r2SCAN+rVV10 gives a neutral Ni vacancy (V(Ni)) in Hf2NiSi2 (C2/m) (supercell size: 30 atoms) (remark: doubtful: the average over energy may be far from the value at the Fermi level itself, and can even change the other way) a near-Fermi-level density of states (DOS, window half-width ≈ 0.4 eV) of 0.455 states/eV per atom.
r²SCAN predicts that the (11-20) surface of CdHg3Se2Te2 (R3m) (film thickness 11.2 Å) has a surface energy γ of 0.2 J/m².
PET-OMat-S (machine-learned potential) gives As incorporated on the Co sublattice (As(Co)) in L12 Co3Ti (1/24 substitution) a substitution energy of -0.8 eV.
r²SCAN predicts that As incorporated on the P sublattice (As(P)) (next to 3 Ir and 6 Mg) in IrMgP (P-62m) (11.1% As substitution) has a unit-cell edge length a of 6.394 angstrom, a lattice parameter c of 3.744 angstrom, a mean dopant-site bond length (CN = 9) of 2.655 angstrom and a relative change in mean atomic volume of 1.089 %.
r²SCAN gives the (001) surface of strontium selenate (I41/a) (film thickness 12.1 Å) a surface energy γ of 0.5 J/m².
r2SCAN+D3(BJ) gives a two-dimensional crystal of MoS3SeW (P2/m) (N = 2 layers) an EA of 4.4 eV.
GGA-PBEsol gives Zn incorporated on the Mn sublattice (Zn(Mn)) (site 2 of 2) in Al4CuMn3 (P4/mmm) (1/12 substitution) a unit-cell edge length a of 2.756 angstrom, a lattice parameter c of 13.52 angstrom, a mean dopant-site bond length (CN = 12) of 2.670 angstrom and a relative change in mean atomic volume of 0.640 %.
DFT-LDA gives the (100) surface of GaRh2V (I4/mmm) (film thickness 7.8 Å) (remark: doubtful: it includes the strain energy of another functional's geometry) a surface energy γ of 2.6 J/m².
GGA-PBEsol gives the (100) surface of BiHf2SbTi2 (I4mm) (film thickness 7.9 Å) a near-Fermi-level density of states (DOS, window half-width ≈ 0.2 eV) of 1.232 states/eV per atom.
r2SCAN+SOC gives the (100) surface of BaPt4Si4 (I4/m) (8.4 Å film) (remark: doubtful: it includes the strain energy of another functional's geometry) a surface energy γ of 1.3 J/m².
AM05 gives Bi incorporated on the Te sublattice (Bi(Te)) (next to 2 Pb and 4 Sn) in PbSSnTe (P1) (1/8 substitution) (remark: doubtful: it includes the strain energy of another functional's geometry) a substitution energy of 1.3 eV.
DFT-LDA gives the (11-20) surface of CuKTe (P-6m2) (film thickness 19.7 Å) a calculated E_g^dir of 0.872 eV.